| Compound | System | Functional | Product-state length of the newly formed Ru–Si bond [Å] |
|---|---|---|---|
| Si(100)-(2×1):H with one H per dimer atom | reaction Si-H* + RuCpEt(CO)2 → Si-Ru(C5H5)(CO)2* + C2H6 (RuCpEt(CO)2 = dicarbonyl(cyclopentadienyl)(ethyl)ruthenium), 1.18 nm² supercell | r²SCAN+rVV10 | 2.42 |